First-principles data

Ga-doped Ge with a doping level of 10^20 cm⁻³ and a growth temperature of 850 °C was studied in HSE (25% exact exchange in Si, 33% in Ge) defect energies with mass action (remark: in holes, at the solubility limit), where its log10 of the doping limit per cm³ equals 20.68. InSe–GaSe mixed crystal with 10% GaSe and Zn impurities at a density of 10^17.6 cm⁻³ (growth conditions: 650 °C, anion share 0.9) was studied in r2SCAN (remark: in holes, at the solubility limit), where its log10 of the doping limit per cm³ equals 17.40.